At the PBEsol on HSE06 geometries level, a rhodium substitutional on silicon (Rh_Si) in 4H-SiC [#186] (4H polytype, charge 0, spin 1/2, on the hexagonal site of Si, about Cs symmetry, nucleus: C with 4 Si at 1.88 to 1.89 Å, 4.77 Å from the atom with the most spin, mean of 2 alike) shows a ¹³C Fermi contact term a of 12.0 MHz, a dipolar ¹³C hyperfine coupling constant T (A∥ = a_iso + 2T) of 1.48 MHz and a Voronoi atomic spin population ρ of 0.015 electrons.